Simulation summary

Al1 As1 In4 P4 (100) (I-4m2), film 6.2 angstroms in thickness by HSE03 → theoretical bandgap energy 0.73 eV
BaPdNiGa (R3m), (11-20) surface, 4.3 Å film by vdW-DF-cx (remark: doubtful) → electronic DOS in a window of about ±0.2 eV centered on the Fermi energy 0.788 states/eV per atom
Ca3 Sn1 (P6₃/mmc), neutral Sn monovacancy (V(Sn)), 24-atom cell, Sn-rich growth conditions by r²SCAN+SOC → formation energy 4.21 eV
ordered Hf₀.₅Zr₀.₅N (P-6m2) by PBEsol → electronic DOS in a window of about ±0.4 eV centered on the Fermi energy 0.251 states/eV per atom, GH 163.9 GPa, polycrystalline Young's modulus (Hill) 409.4 GPa, elastic constant C11 523.8 GPa, elastic constant C12 150.5 GPa, elastic constant C13 134.3 GPa